First-principles data

crystal	space group	functional	remark	result
In3PAsSb	P3m1	PET-MAD-S 1.6 (machine-learned potential)	-	compression modulus 53 GPa
AlZn2SbSO5	#1	r²SCAN+D3(BJ)	-	CBM effective mass 0.26 m_0
Ba2SrCaO8	Immm	r2SCAN meta-GGA	doubtful	harmonic mean of the directional hole effective masses 2.621 m_0
SrNi2Si	#59	r²SCAN+rVV10	-	V/N 18.1 Å3/atom